{"compound": "short-circuited metal-insulator-metal stack (metal: Cr(110), insulator: wurtzite AlN(0001))", "system": "8 cation planes thick, bcc Cr strained to fit the film, abrupt single-domain model, at the interface that the polarization points away from", "method": "r²SCAN+rVV10", "remark": "not checked against measurements", "areal density of contacts from the film's N to the electrode's Cr [per nm²]": 24.0, "shortest length of contacts from the film's N to the electrode's Cr [Å]": 1.97, "mean length of contacts from the film's N to the electrode's Cr [Å]": 2.21, "areal density of contacts from the film's Al to the electrode's Cr [per nm²]": 26.0, "shortest length of contacts from the film's Al to the electrode's Cr [Å]": 2.67, "mean length of contacts from the film's Al to the electrode's Cr [Å]": 2.81}